Simulation summary

| Compound | Space group | Case | Method | Result |
|---|---|---|---|---|
| Ge6SnSi3C6 | Pm | +2% biaxial (001) strain at constant perpendicular cell length | HSE06 | calculated smallest direct gap 0.819 eV; mean in-plane stress, positive in tension 7.248 GPa |
| vanadium antimonide V3Sb | Cmcm | - | r2SCAN | density 7.514 g/cm³; mean distance to the nearest neighbour 2.510 Å; lattice constant a 5.752 Å; lattice constant b 9.398 Å; lattice constant c 4.490 Å; mean distance from the Sb site to its 14 nearest neighbours 2.972 Å |